Ag₂SiAs₂ (110) surface (I4̄2d, tetragonal), d_slab = 12.0 Å | DFT (PBEsol) | surface energy 0.45 J/m2
Al₂GeTe (110) surface (I4̄2d, tetragonal), d_slab = 6.3 Å | r2SCAN meta-GGA | surface energy 0.72 J/m2
Rh3Ga (Pm-3m), (111) surface, 10.9 Å film | DFT-LDA | surface energy 1.95 J/m2
indium(III) antimonide (InSb) (P4₂/mnm, tetragonal), (101) slab, d_slab = 12.0 Å | PET-OMAD-S (machine-learned potential) | surface energy 0.39 J/m2
BaIn₃Bi (100) surface (I4mm, tetragonal), d_slab = 7.3 Å | HISS (remark: doubtful: it includes the strain energy of another functional's geometry) | surface energy 0.39 J/m2
BaHfSe3 (Cmcm), (110) surface, 10.0 Å film | HSE06 hybrid DFT | surface energy 0.28 J/m2
BaAgGa₃ (100) surface (I4mm, tetragonal), d_slab = 9.0 Å | DFT (PBEsol) | surface energy 0.81 J/m2
In₂AsSb (110) surface (I4̄2d, tetragonal), d_slab = 8.9 Å | MS-B86bl (remark: doubtful: it includes the strain energy of another functional's geometry) | surface energy 0.37 J/m2
Ca3Zn4 (Immm), (010) surface, 6.6 Å film | HSE06 hybrid DFT (remark: doubtful: it includes the strain energy of another functional's geometry) | surface energy 0.77 J/m2
Hf₂Ni (101) surface (I4/mcm, tetragonal), d_slab = 10.0 Å | r2SCAN meta-GGA | surface energy 2.04 J/m2
tetragonal zircon BVO (100) surface, d_slab = 11.0 Å | HISS+SOC (remark: doubtful: it includes the strain energy of another functional's geometry) | surface energy 0.28 J/m2
barium iridate (BaIrO₃) (P6₃mc, hexagonal), (101̄0) slab, d_slab = 4.9 Å | r2SCAN meta-GGA | surface energy 0.57 J/m2